* Nb6TaSb (Pm-3): r2SCAN ħω_p (intraband, unscreened) 2.13 eV, lowest plasmon frequency 20.59 eV, −Re(ε)/Im(ε) at a wavelength of 633 nm 0.15, αs (opaque sample) 34 %, visible light transmission (VLT) through a 10 nm film 17 %, average interband contribution to Im(ε) in the 800–2500 nm range 79
* Mg6IrZn12 (R-3): r2SCAN ħω_p (intraband, unscreened) 5.07 eV, lowest of the three principal unscreened plasma energies 4.46 eV, lowest plasmon frequency 12.60 eV, −Re(ε)/Im(ε) at a wavelength of 633 nm 0.85, αs (opaque sample) 25 %, visible light transmission (VLT) through a 10 nm film 18 %
* AgRh2Zr2 (P4/mbm): r2SCAN ħω_p (intraband, unscreened) 3.53 eV, lowest of the three principal unscreened plasma energies 2.76 eV, lowest plasmon frequency 11.61 eV, αs (opaque sample) 44 %, visible light transmission (VLT) through a 10 nm film 27 %, energy width ΔE of the hyperbolic window 0.00 eV
* Au3Ca2Si (Cm): r2SCAN ħω_p (intraband, unscreened) 3.58 eV, lowest of the three principal unscreened plasma energies 3.12 eV, lowest plasmon frequency 11.40 eV, αs (opaque sample) 44 %, visible light transmission (VLT) through a 10 nm film 26 %, energy width ΔE of the hyperbolic window 0.00 eV
* Ir4Zr3Mg (R-3m): r2SCAN ħω_p (intraband, unscreened) 4.78 eV, lowest of the three principal unscreened plasma energies 4.53 eV, lowest plasmon frequency 14.17 eV, αs (opaque sample) 46 %, visible light transmission (VLT) through a 10 nm film 36 %, energy width ΔE of the hyperbolic window 0.00 eV
* Ag3Pt (P-6m2): r2SCAN ħω_p (intraband, unscreened) 7.53 eV, lowest of the three principal unscreened plasma energies 6.05 eV, −Re(ε)/Im(ε) at a wavelength of 633 nm 1.4, αs (opaque sample) 25 %, visible light transmission (VLT) through a 10 nm film 43 %, energy width ΔE of the hyperbolic window 0.00 eV
* Sc3P2Te (P6_3/mmc): r2SCAN ħω_p (intraband, unscreened) 3.02 eV, lowest of the three principal unscreened plasma energies 0.46 eV, lowest plasmon frequency 17.44 eV, onset of interband transitions 0.70 eV, αs (opaque sample) 59 %, visible light transmission (VLT) through a 10 nm film 44 %
* Sn9In2Ba (R-3m): r2SCAN ħω_p (intraband, unscreened) 4.61 eV, lowest of the three principal unscreened plasma energies 4.42 eV, lowest plasmon frequency 11.81 eV, −Re(ε)/Im(ε) at a wavelength of 633 nm 0.70, αs (opaque sample) 24 %, visible light transmission (VLT) through a 10 nm film 14 %